Computed values

rev-vdW-DF2//r2SCAN+rVV10 gives the reaction [C6H6N]* + MoCl5 → Cl* + [C6H6N]MoCl4 at a full inhibitor layer of aniline (bound by aniline + OH* → C6H6N* + H2O; 2.3 per nm²), less one molecule per cell, on hydroxylated m-ZrO₂(1̄11) surface (4.5 bridging OH/nm²) (supercell area of 1.33 nm²) (remark: not checked against measurements; in the adsorbed product the ligand only bridges to the surface; other bonds change too) an E(adsorbed products) − E(separated reactants) of -1.74 eV. HSE06+rVV10 on r2SCAN+rVV10 geometries gives Ga single atom + V_S(top) + V_S(bottom), nearest pair, in free-standing 1T-PtS₂ monolayer (remark: not checked against measurements; the empty opening is metastable; leaving the opening costs more) a through-plane migration barrier across the sheet from the deepest site of 1.27 eV. rev-vdW-DF2//r2SCAN+rVV10 predicts that the etch step (*O)3Si(OCH3) + H2O(g) → (*O)3Si(OH) + CH3OH(g) (H2O replacing OCH3) on α-cristobalite SiO₂(101) surface with 4.9 single silanols/nm² (in-plane cell area of 1.63 nm²) (remark: r2SCAN+rVV10 missed its lab check on barriers) has an E_a (from the adsorbed state) of 1.54 eV, an E(TS) − E(separated reactants) of 0.87 eV and an energy barrier for the back reaction from the adsorbed product complex of 1.36 eV. hybrid DFT (HSE06) predicts that in-plane P_S + V_S pair in a suspended 2H-MoS₂ monolayer (remark: such sites, shapes and spins missed their lab check) has a nearest-neighbor P–Mo distance in charge state -1 of 2.40 Å, a Bader net charge on phosphorus in charge state -1 of -0.46 e, an overall spin moment when the charge is -2 of 1 μ_B, a nearest-neighbor P–Mo distance in charge state -2 of 2.42 Å and a Bader net charge on phosphorus in charge state -2 of -0.49 e. RPBE//rev-vdW-DF2 predicts that the reaction Mo(CH3C(O)CHC(CH2)O)(acac)* → Mo(acac)* + CH3C(O)CHC(CH2)O* on Mo(321) (acac: acetylacetonate) (remark: this method puts whole depositions too far uphill) has a reaction energy E_rxn, non-interacting separate adsorbates of -0.82 eV. ωB97X-D3(BJ) gives the transition state of the gas-phase oxygen transfer RhCl(CO)2 + N2O → RhOCl(CO)2 + N2 (along the triplet reaction path) a modulus of the imaginary frequency ω‡ of 194 cm⁻¹, a bond length d_Rh–N of the additional bond between the two reacting species of 2.36 Å, a Rh–N Mayer BO (additional inter-reactant bond) of 0.37, a q_Hirshfeld (first reactant fragment) of 0.34 e and a fragment spin population of reactant 1 of 1.02. HSE06 on r2SCAN geometries predicts that an O atom (bonded to 3 Ga at 1.83 to 1.93 Å) (the lower in coupling of 2 such) in amorphous Ga2O3 (defect-free, quenched sample 2) (remark: such values missed their lab check; a learned potential made the glass) has a ¹⁷O quadrupolar coupling constant C_Q of 6.06 MHz. r2SCAN ΔSCF on r2SCAN+rVV10 geometries gives a W atom (in C10H24N3W; bonded to 3 N, and to N of the surface) of the adsorbed product of the step N-H* + W(NtBu)2(NMe2)2 → N-W(NtBu)2(NMe2)* + HNMe2 on NH₂/NH-terminated β-Si₃N₄(0001) with 6.0 NH₂ nm⁻² and 6.0 NH nm⁻² (areal coverage of 0.67 per square nanometer) (remark: its lab check passed, but had no case like this; its calibration, in a metal, may not carry over; the product may have lower forms; less sure for a transition metal in a compound) a W 4f7/2 BE (vs. E_vac of the adsorbate-free surface, one-point calibration to experiment) of 37.33 eV. DFT-PBEsol gives erbium-doped TiO₂ anatase with interstitial hydrogen (1 Er in place of Ti and 1 H_int in 8 formula units) (relaxed to zero stress, lowest-energy configuration sampled, SG P1, axes as in ideal anatase, a ≤ b) (remark: not checked against measurements) an a-axis length of 3.770 Å, a b of 3.808 Å, a unit cell parameter c of 10.010 Å, a unit-cell volume per formula unit (V/Z) of 35.92 Å^3 and a largest absolute difference between a cell angle and 90° of 0.4 deg. r2SCAN + T-matrix and Boltzmann transport predicts that the Si vacancy in 3C-silicon carbide [F4̄3m, cubic] (defects of charge +2, ignoring scattering from mobile carriers) (remark: this method missed its lab check on dopants that give free carriers; the defect's scattering is probably a little low; may not be converged in the phonon mesh; the change in the bonds probably reaches beyond the atoms calculated; rough, as its electronic state depends on the k-points; a lower structure may have been missed; this charge state may not be the stable one) has a lattice thermal conductivity at room temperature for a defect concentration of 1 × 10¹⁷ cm⁻³ of 503 W m-1 K-1, a phonon thermal conductivity at room temperature and a defect density of 1 × 10¹⁸ cm⁻³ of 488 W m-1 K-1, a k_L (300 K, defect conc. 1e19 cm⁻³) of 387 W m-1 K-1 and a k_ph (300 K, defect conc. 1e20 cm⁻³) of 188 W m-1 K-1. rev-vdW-DF2 gives cyclo[CH2CH2CH2CH2CH] adsorbed on Si-terminated MnP-type RhSi(011) (axes b < a < c) (remark: this method missed its lab check) an energy of formation from CH₄(g) and H₂(g) of 2.92 eV. B3LYP-D4/C-PCM gives the second transition state in the aqueous cleavage of the Si-C bond of Si(OH)F2-CH2SiH3 (a cluster model of SiC or SiCO) by HF (3 further explicit waters, etchant at 1 mol/L, associative path; at this point: Si-C breaks and H transfer) a distance between the central Si and the leaving C of 2.025 Å and a modulus of the imaginary frequency ω_i of 1228 cm⁻¹. ωB97M-V//r2SCAN+rVV10 predicts that the reaction Sn* + 4 F* + 2 Hacac(g) → Sn vacancy + SnF2(acac)2(g) + 2 HF(g) at a top Sn atom (originally bonded to 6 F) on SnF4(001) (1.65 nm² cell) (remark: r2SCAN+rVV10 missed its lab check on which materials etch) has an energy of the overall reaction per atom removed of 3.23 eV. r2SCAN+rVV10 predicts that a vacuum-separated Hf₀.₅Zr₀.₅O₂ (001) slab containing 6 cation layers and constructed from the monoclinic structure (space group P21/c) (Hf/Zr in alternate layers, double-sided adsorption, 1 NH₃ per side, cell area 27 Å²) (remark: not checked against measurements; sensitive to the arrangement of H) has an average bond length of OH bonded to 2 cations on the surface with the lower vacuum level of 2.16 Å and an average net Bader charge of OH with 2 cation neighbors at the lower-vacuum-level surface of -0.71 e. B2GP-PLYP-D3(BJ)//ωB97X-D3(BJ) predicts that gaseous HfF(NH2) (name: amidofluorohafnium) (remark: not checked against measurements; the spin-orbit correction may lower a closed shell slightly too much) has a vertical IE of 7.15 eV, an adiabatic IE of 6.89 eV, a vertical first electron affinity of 0.28 eV and an adiabatic electron affinity of 0.38 eV. hybrid DFT (HSE06) predicts that a Si dangling bond (three C back bonds) near the interface of SiO₂ with the polar faces of 4H-SiC (0.8 Å into the 4H-SiC from interface 1, the Si face, (0001), of 4H-SiC against SiO2, total charge 0, reaction: Si-H + HCl → Si-Cl + H2) (remark: one path at one site in one model; not checked against measurements) has an E_rel of the initial state (ref. charge-neutral passivated site alone and free HCl) of 0.66 eV, an energy at the top of the reaction barrier, taking the isolated uncharged passivated site plus HCl in vacuum as zero of 2.21 eV, a final-state energy relative to the isolated neutral passivated site and gas-phase HCl of 0.93 eV and an E(separated products) − E(separated reactants) of 0.78 eV. DFT (LDA) predicts that rutile TiO₂ with 2 Al_Ti and 1 V_O per 16-f.u. cell (P1 configuration, lowest in energy of those found, (101) film with in-plane lattice 50% of the way from unstrained to MoO₂-matched, ideal rutile setting) (remark: not checked against measurements; the rutile cell can't hold a distortion that may lower it; for one orientation of the dopants; the cell is polar, so this may be a frozen ferroelectric's response; undoped rutile TiO2 comes out much too soft; includes local shifts around the defects) has an ionic polarization P_ion (nominal charges) of 8.2 μC/cm2. r2SCAN+rVV10 gives a top Y atom (originally bonded to 5 O) carrying 2 tfac (the surface has 2 H on its O atoms; tfac = trifluoroacetylacetonate) on (111)-oriented bixbyite Y₂O₃ with a clean surface (cell area 1.94 nm²) (remark: a state may be metastable) a net Bader charge on the Y atom of 2.24 e, a total Bader charge on the ligands of -1.81 e, an outward displacement of the Y atom of 0.08 Å, a minimum bond length of the Y atom to the surface of 2.15 Å and a number of unbroken bonds between the Y atom and the surface of 5. PBEsol ΔSCF on r2SCAN+rVV10 geometries predicts that an O atom (in C8H10O2Ru; bonded to C, and to Ti of the surface; O-C 1.20 Å, O-surface Ti 2.22 Å) of the adsorbed product of the step Ru(dmbd)(CO)3 → Ru(dmbd)(CO)2* + CO* (dmbd = 2,3-dimethylbutadiene) on clean (100)-oriented TiN surface (areal coverage of 0.86 per square nanometer) (remark: not checked against measurements; the product may have lower forms) has an E_B(O 1s) + φ(adsorbate-free surface) − E_B(O 1s of gaseous Ru(dmbd)(CO)₃, site bonded to C) of -3.92 eV. DFT (r2SCAN) predicts that interstitial aluminum (Alᵢ) in zinc blende gallium phosphide (lowest-energy structure on the migration pathway) (remark: a rival form or path lies close; not checked against measurements) has an Ω_rel for q = +1 with E_F at the valence-band maximum of 19.0 Å^3 and a relaxation volume of the defect with charge +1, electron chemical potential at the CBM of 15.9 Å^3. DFT (r2SCAN) predicts that tantalum nitride [Fm3̄m, cubic] (under [100] uniaxial tensile stress) (remark: in r2SCAN the structure is unstable, or nearly so, even before it's strained) has a true tensile stress at 12.5% strain of 28.0 GPa, a true tensile stress at 13.8% strain of 27.2 GPa and a true tensile stress at 15% strain of 26.4 GPa. r2SCAN-D4//ωB97X-D3(BJ) predicts that gaseous Lu(OH)3 (name: trihydroxolutetium) (remark: not checked against measurements) has a vertical IE of 9.41 eV, an adiabatic IE of 9.38 eV, a vertical first electron affinity of 0.31 eV, an adiabatic electron affinity of 0.57 eV and a first VDE of the corresponding monoanion of 0.73 eV. DFT (r2SCAN) predicts that non-polar orthorhombic (Pbcn) HfO2 with uncompensated vacancies on 1.56% of the O sites (Hf₃₂O₆₃ supercell, cell shape and volume relaxed to zero stress) (remark: not checked against measurements) has an energy difference from the polar Pca2_1 phase, E − E(Pca2_1) of 39.0 meV per formula unit. scalar-relativistic ωB97M-V gives the Hf + W system (two neutral atoms in free space) (lowest-energy electronic solution found, vs. two non-interacting atoms) (remark: not checked against measurements) an interaction potential at an internuclear distance of 0.9 Å of 435.6 eV and an interaction potential at an internuclear distance of 1 Å of 256.3 eV. RPBE on r2SCAN geometries gives amorphous Ti₄₂Si₈N₅₀ with one added Rh atom (largest-void insertion with ionic relaxation, mean of the per-site values) (remark: not checked against measurements; a learned potential made the glass) a dissolution energy relative to bulk Rh of 0.48 eV. r2SCAN+rVV10 gives the reaction [C5H5N]H* + Hf(NMe2)4 → [C5H5N]Hf(NMe2)3* + HNMe2 (Hf(NMe2)4 = tetrakis(dimethylamido)hafnium) at a full inhibitor layer of pyridine (bound by pyridine + H* → C5H6N*; 1.4 per nm²) on a-TiO₂ (4.1 OH/nm²) (supercell area of 1.46 nm²) (remark: not checked against measurements; a lower path may exist; one patch of a glass that a learned potential made; the reference layer relaxed to a lower form; the top may be a constrained point on the way into the layer) an apparent barrier (transition state vs. separated reactants) of -0.53 eV. r2SCAN+rVV10 gives orthorhombic antipolar Hf₀.₅Zr₀.₅O₂ (space group No. 61, Pbca) containing calcium on 3.12% of its cation sites and charge-balancing oxygen vacancies on 1.56% of its O sites (film constrained in plane to the (111) net of the polar phase, biaxially strained by 0%, own lowest-energy orientation, alloy modeled by one Zr₁₆Hf₁₅CaO₆₃ SQS) (remark: not checked against measurements) a shortest pseudocubic lattice parameter of 5.030 Å, an intermediate-length cell edge in the pseudocubic setting of 5.088 Å and a maximum pseudocubic lattice parameter of 5.252 Å. ωB97M(2)//PBE0-D3(BJ) gives the gas-phase reaction PdCp(allyl) + H2O → Pd(allyl)(OH) + CpH (remark: not checked against measurements; the saddle lies below the separated products; the barrier from the reactants' complex may be much higher) an apparent enthalpy barrier of the single step at 298 K, relative to infinitely separated reactants of 79.1 kJ/mol. r2SCAN+rVV10 gives H2 adsorbed on a full inhibitor layer of 3-hexyne (bound by hexyne + H* → C6H11*; 2.8 per nm²) on Cu₂O(100) with bridging OH at an areal density of 5.6/nm², standing in for copper's native oxide (supercell area of 1.43 nm²) a shortest H–H distance between the molecule and the surface of 2.24 Å and a total Bader charge of the adsorbed molecule of 0.00 e. HSE06 (relaxed in HSE06) predicts that O-vacancy defect in a-In-Ga-Zn-O of metal composition In:Ga:Zn = 2:1:3 (atomic) (mean of the samples) (remark: a learned potential made the glass; not checked against measurements; the RPA puts such levels lower in energy; some of its traps are shallow in r2SCAN, and may ionise in a larger cell) has an E_CBM − ε(+2/0), each charge state in its own ground-state site of -0.42 eV. ωB97M-V/SMD//B3LYP-D4 gives the aqueous cleavage of the In-O bond of In(OH)2(H2O)-OSn(OH)3 (a cluster model of an oxide of In, Ga, Zn or Sn, such as IGZO or ITO) by acid hydrolysis with H3O⁺ (reactants plus 3 explicit H2O, etchant conc. 1 M, hydrolysis route) (remark: this method missed its lab check; includes the metal's uptake of water; the metal may hold too few waters; forms with a further bridge, which can be much lower, were left out) a ΔE_elec of the reactant complex vs. separated reactants of -201.2 kJ/mol, a ZPE-uncorrected electronic energy of the In–O scission saddle point relative to the separated-reactant limit of -162.8 kJ/mol and a product complex (PC) electronic energy relative to infinitely separated reactants of -166.1 kJ/mol. rev-vdW-DF2 predicts that Al(Me-amd)(CH3)2 adsorbed on Ru(10-11) (Me-amd: N,N'-dimethylacetamidinate) (remark: some starts fell apart, so it may be short-lived) has a ΔZPE of adsorption of 0 eV, a Bader charge on the adsorbate (net) of 0.01 e, a ΔΦ upon adsorption (1 adsorbate per 0.93 nm²) of -1.37 eV and an upper end of the adsorbate's harmonic vibrational spectrum of 3043 cm⁻¹.